Formula; System; Theory; Remark; Bader charge on the attacked Zr atom [e]; net atomic charge of the leaving O from Bader analysis [e]
a-Zr₂Al₂O₇; reaction Zr-O + NH3 → Zr-NH2 + H-O of one molecule with one Zr-O bond, at one 2.17 Å bond picked as typical, with the attacked Zr bonded to 8 O, and the leaving O to 1 Al and 2 Zr at angles of 97° and 112° to the bond, before the molecule comes; r²SCAN+rVV10; a learned potential made the glass; 2.66; -1.43